third intermediate in the aqueous cleavage of the Ge-N bond of GeF3-NHGe(OH)3 (a cluster model of the oxidised surface of a nitride of Ge) by H3PO4, 3 further explicit waters, etchant at 1 mol/L, associative path; at this point: adduct by B3LYP-D4/C-PCM -> length of the Ge–N bond to the leaving group 2.019 angstrom
first transition state in the aqueous cleavage of the Ge-N bond of GeF$_3$-NHGe(OH)$_3$ (a cluster model of the oxidised surface of a nitride of Ge) by HF, 3 further explicit waters, etchant at 1 mol/L, associative path; at this point: Ge-O forms and H transfer by B3LYP-D4/C-PCM -> length of the Ge–N bond to the leaving group 1.776 angstrom, imag. freq. (abs. value) 70 cm⁻¹, length of the forming Ge–O bond 3.210 angstrom, ∠(incoming group···central atom–leaving group) 80 °